Calculated properties

hybrid DFT (HSE06) run on ThRhSb (space group F-43m), (111) surface, ending in Sb over Rh, from the bulk band edges finished: ionization potential (IP) = 5.4 eV
DFT (r2SCAN) run on bismuth(III) fluoride (BiF₃) (space group #62), (011) facet, top layer F, then Bi finished: occupied surface-state energy relative to the VBM = 0.12 eV, tensile surface stress τ averaged over in-plane directions = 0.5 N/m
hybrid DFT (HSE06) run on ferroelectric orthorhombic hafnium dioxide, vacancy–hydrogen complex (V_Hf–Hᵢ) (remark: the host may rearrange around v_Hf–H_i(+1)) finished: net magnetic moment of the defect with charge +1 = 0 Bohr magnetons
DD-RSH-CAM run on ordered Ga₀.₂₅Al₀.₇₅N (space group #31), nitrogen-on-gallium antisite (N_Ga) finished: (-3/-4) defect level above the top of the valence band = 5.73 eV, (-3/-4) defect level below the bottom of the conduction band = 0.00 eV
DFT (r2SCAN) run on Ti₀.₇₅Sn₀.₂₅S₂ (space group #227), random alloy finished: volume = 21 Å3/atom
r2SCAN+rVV10 with HSE06 band edges run on r-boron monosulfide, sulfur vacancy (V_S) finished: number of singly occupied orbitals in the +1 charge state = 1, number of singly occupied orbitals in the 0 charge state = 0.00, number of singly occupied orbitals in the -2 charge state = 0.00
r2SCAN+rVV10 with HSE06 band edges run on As₂Ba₂Ge (space group #14), germanium vacancy (V_Ge), in the growth limit that most favours this defect finished: defect formation energy ΔHD,q (q = +2, EF = EV) = 0.58 eV, defect formation energy ΔHD,q (q = 0, EF = EV) = 1.32 eV, defect formation energy ΔHD,q (q = -2, EF = EV) = 2.67 eV, defect formation energy ΔHD,q (q = -3, EF = EV) = 3.66 eV, defect formation energy ΔHD,q (q = -4, EF = EV) = 4.87 eV
hybrid DFT (HSE06) run on CaF2 (space group Fm-3m), La on Ca's site next to a vacancy of Ca (remark: the host may rearrange around La_Ca–v_Ca(+2); a lower state of La_Ca–v_Ca(+2) may be missing; the host may rearrange around v_Ca(+1); a lower state of v_Ca(+1) may be missing) finished: pair binding energy for (La_Ca–V_Ca)•• from La_Ca• + V_Ca• (energy released on pairing) = -0.09 eV